## Au9In3BiSb2 (R3)
SevenNet-l3i5 (machine-learned potential) results
ΔHf: -0.10 eV atom⁻¹

## RbK2SnSb3 (Cm, monoclinic)
GGA-PBEsol results
ΔHf: -0.37 eV atom⁻¹

## Mg2Cd2HgSeTe4 (Cm, monoclinic)
LAK results
remark: doubtful: it includes the strain energy of another functional's geometry
ΔHf: -0.66 eV atom⁻¹

## Sc6Sn2O (Fm-3m, cubic)
r²SCAN results
ΔHf: -1.12 eV atom⁻¹

## HfTiMoNi (P4mm, tetragonal)
GGA-PBEsol results
ΔHf: -0.26 eV atom⁻¹

## Pb3Hg3SeTe4S (Cm, monoclinic)
r²SCAN results
ΔHf: -0.26 eV atom⁻¹

## NiAl2Ru2 (P4/m)
GGA-PBEsol results
ΔHf: -0.48 eV atom⁻¹

## WSi2O6 (C2/c)
r²SCAN results
ΔHf: -2.58 eV atom⁻¹

## WMo2Ge6 (Immm)
PET-OMat-S (machine-learned potential) results
ΔHf: -0.06 eV atom⁻¹

## Ti4MnBi2 (I4/mcm, tetragonal)
PET-OMat-S (machine-learned potential) results
ΔHf: -0.27 eV atom⁻¹

## ordered Sn0.5Si0.5 (P21, monoclinic)
BEEF-vdW results
remark: doubtful: it includes the strain energy of another functional's geometry
ΔHf: 0.28 eV atom⁻¹

## Pt10CdSbSi2 (I4/mmm, tetragonal)
PET-OMat-S (machine-learned potential) results
ΔHf: -0.45 eV atom⁻¹

## HfTaS2Se2 (Cm, monoclinic)
rev-vdW-DF2 results
remark: doubtful: it includes the strain energy of another functional's geometry
ΔHf: -1.30 eV atom⁻¹

## Zr3TiMo2N6 (C2/m)
GGA-PBEsol results
ΔHf: -1.20 eV atom⁻¹

## RbCrSe2 (R-3m, rhombohedral)
PET-OMat-S (machine-learned potential) results
ΔHf: -0.79 eV atom⁻¹

## ZrTi2Si2 (P4/mbm, tetragonal)
r²SCAN results
ΔHf: -0.78 eV atom⁻¹

## Ti2O3 (Pbcn)
WC results
remark: doubtful: it includes the strain energy of another functional's geometry
ΔHf: -3.03 eV atom⁻¹
lab value: Ti2O3 (β, R-3c): formation enthalpy -1520.9 kJ/mol (298 K)

## ThNAt (P4/nmm, tetragonal)
MS0 results
remark: doubtful: it includes the strain energy of another functional's geometry
ΔHf: -1.84 eV atom⁻¹

## Ca3RhIn3Ge2 (P-62m)
HSE results
remark: doubtful: it includes the strain energy of another functional's geometry
ΔHf: -0.62 eV atom⁻¹

## Sc2GaSn3 (I41/amd)
r2SCAN+D3(BJ) results
ΔHf: -0.54 eV atom⁻¹

## Sr3Al2As4 (C2/c, monoclinic)
r²SCAN results
ΔHf: -1.17 eV atom⁻¹

## Bi2LaAlO6 (R3, rhombohedral)
r²SCAN results
ΔHf: -2.29 eV atom⁻¹

## HfTaSSe3 (Pm, monoclinic), sheet, thickness 1 layer
rev-vdW-DF2 results
ΔHf: -1.06 eV atom⁻¹

## Rb2NaLiCu2As2 (Pm, monoclinic)
PET-MAD-S 1.6 (machine-learned potential) results
ΔHf: -0.46 eV atom⁻¹